Within LDA, trigonal Co2Ir in No. 164 (+2.4% biaxial strain in the (0001) plane) is found to have a density of states within about 0.4 eV of the Fermi energy of 1.378 states/eV per atom and a max. atomic spin moment ms of 1.526 Bohr magnetons.

monoclinic AgCa4Pt in No. 15 (+2.4% biaxial strain in the (001) plane, other dimensions held) was studied in r2SCAN, where its density of states within about 0.4 eV of the Fermi energy equals 0.615 states/eV per atom, its strain-induced change in total energy equals 7.055 meV per atom and its average in-plane stress (tensile positive) equals 1.555 GPa.